DFT results

## stannite Cu2MnSnSe4 (I-42m), +2% biaxial strain in the (001) plane
PBEsol+DMFT results
largest lasting moment of a d shell in the paramagnet: 4.499 μB
largest instantaneous moment of a d shell: 4.543 μB